Simulation summary

Within r2SCAN+rVV10, La₆GeSb₂S₃ [C2/m] is found to have a reflectivity at 450 nm of 32 %, a reflectivity at 550 nm of 30 %, a reflectivity at 633 nm of 29 % and a reflectivity at 650 nm of 29 %.